Computed values

intermetallic Dy3Ga2Sn3 (space group P-62m), (10-10) surface plane
functional: DFT (r2SCAN)
E_surf: 0.96 J/m²

F4RbSb (space group Ama2), (010) surface plane, another cut
functional: DFT (r2SCAN)
E_surf: 0.16 J/m²

potassium sodium arsenide KNa2As (space group Fm-3m), (111) surface plane
functional: r2SCAN+rVV10
E_surf: 0.41 J/m²

LiSbSe2 (space group Fd-3m), (110) surface plane
functional: DFT (r2SCAN)
E_surf: 0.27 J/m²

CaGe4Se5 (space group P1), (101) surface
functional: r2SCAN+rVV10
E_surf: 0.42 J/m²

Li5Al10Nb3V2N20 (space group P21), (001) surface
functional: DFT (r2SCAN)
E_surf: 1.80 J/m²

gallium aluminum nitride Ga3AlN4 (space group I-42m), (110) surface plane
functional: DFT (r2SCAN)
E_surf: 2.16 J/m²

ZnGa2SnAs4 (space group I-42m), (102) surface
functional: r2SCAN+rVV10
E_surf: 0.84 J/m²

niobium nickel germanide Nb4NiGe (space group I422), (312) surface plane, no spin
functional: DFT (r2SCAN)
E_surf: 2.51 J/m²

SrPtO2 (space group Pmmm), (210) surface
functional: DFT (r2SCAN)
E_surf: 0.66 J/m²

calcium magnesium zinc nitride CaMgZn4N4 (space group P-3m1), (01-11) surface plane
functional: DFT (r2SCAN)
E_surf: 1.06 J/m²

Cd3Li2S3SiTe3 (space group P1), (010) surface plane
functional: DFT (r2SCAN)
E_surf: 0.26 J/m²